Simulation summary

Task: estimate the r²SCAN on HSE06 geometries result for a Be-on-Ga substitution (Be<sub>Ga</sub>) in gallium nitride (charge 0, spin 1/2, about C3v symmetry, nucleus: Ga with 4 N at 1.95 Å, 2.98 Å from the atom with the most spin).
Answer: ⁶⁹Ga quadrupolar coupling constant C<sub>Q</sub> 1.45 MHz and spin density integrated over the atom's Voronoi cell -0.004 electrons

Q: What does HSE06 hybrid DFT give for C at an interstitial site (C<sub>i</sub>) in β-gallium oxide (charge +1, spin 1/2, about C1 symmetry, nucleus: Ga with 6 O at 1.92 to 2.14 Å, 4.58 Å from the atom with the most spin) (remark: this charge is never the stable one)?
A: The ⁶⁹Ga quadrupolar coupling constant C<sub>Q</sub> is 13.1 MHz, the η<sub>Q</sub> is 0.56, the spin density integrated over the atom's Voronoi cell is 0.004 electrons, the s-orbital spin population in the atom's PAW sphere is 0.003 electrons, the local p-channel spin population (PAW-sphere projection) is 0.002 electrons and the d contribution to the site's PAW-sphere spin magnetisation is 0.001 electrons.